DFT results

Formula  Symmetry  Method  Remark  Electron effective mass [electron masses]
ordered In<sub>0.2</sub>Al<sub>0.8</sub>As<sub>0.2</sub>Sb<sub>0.8</sub>  #160  r2SCAN+D3(BJ)-ATM  -  0.11
ordered Hg<sub>0.4</sub>Mg<sub>0.6</sub>S<sub>0.2</sub>Te<sub>0.4</sub>Se<sub>0.4</sub>  #6  r2SCAN  doubtful: the gap is so narrow that the bands may be inverted  0.08